1. bare Mo(110) surface relative to amorphous SiO2 with 4.1 OH nm⁻², initial uptake of Mo(CO)6 after the inhibitor ethanol (100 Pa; a layer with a one-molecule gap in each cell wherever it stays), precursor at 10 Pa: transition-state theory on optB88-vdW//r2SCAN+rVV10 (no better than guessing on published processes) (remark: r2SCAN+rVV10 missed its lab check on sticking probabilities; first steps on ideal surfaces, not a film's selectivity; one patch of a glass that a learned potential made; the slab has a lower form; this approach missed its lab check on selectivity; uptake on Mo(110) is rough) log10 of the uptake rate on Mo(110) over that on SiO2 (150 °C) 7.1, log10 of the uptake rate on Mo(110) over that on SiO2 (250 °C) 6.6, log10 of the uptake rate on Mo(110) over that on SiO2 (350 °C) 6.2